First-principles data

Formula & Theory & Remark & E_ads (physisorption, negative = bound) [eV] & Energy at the in-pore minimum relative to the free gas [eV] \\
\hline
one CO2 molecule on a suspended pristine bilayer of hexagonal SiO2 & HSE06-D3(BJ) on r²SCAN+rVV10 geometries & r2SCAN+rVV10 missed its lab check on the few such cases measured & -0.171 & 0.237 \\